First-principles data

Q: What does PBEsol at r²SCAN's lattice give for a defect pair of antisite carbon on the silicon sublattice and antisite carbon on the silicon sublattice in 4H-SiC (4H polytype, charge +2, C1 symmetry) (remark: the structure may be metastable in r2SCAN; the structure changed as it relaxed; further local modes may be missing)?
A: The minimum C-C bond distance at the defect site is 1.508 Å and the mean distance from C to 3 C neighbours (for the defect's C with the longer distance to its nearest C) is 1.523 Å.